{"formula": "Cr15Sb", "sg": "Immm", "case": "close pair", "xc": "DFT (PBEsol)", "density of states N(E) averaged over approximately E_F ± 0.4 eV [states/eV per atom]": 0.875, "E_int of the pair (< 0 for attraction) [eV]": 0.862}
{"formula": "Co2Al3", "sg": "I4/mmm, no. 139", "case": "Mn_Co center, substituted fraction x = 1/10", "xc": "hybrid DFT (HSE06)", "density of states N(E) averaged over approximately E_F ± 0.4 eV [states/eV per atom]": 0.194, "spin polarization near E_F [%]": 23.00, "net spin magnetic moment per cell [Bohr magnetons]": 9.721, "maximum spin magnetic moment on a single atom [Bohr magnetons]": 3.517}
{"formula": "La2Ni2O5", "sg": "C2/c, no. 15", "case": "P_O center (4-fold site), substituted fraction x = 1/20", "xc": "DFT (r2SCAN)", "net spin magnetic moment per cell [Bohr magnetons]": 1, "maximum spin magnetic moment on a single atom [Bohr magnetons]": 0.372}
{"formula": "BaRh2Zn(11-20) surface", "sg": "R3m, no. 160", "case": "film thickness 10.9 Å", "xc": "rev-vdW-DF2", "computed energy gap [eV]": 0.00}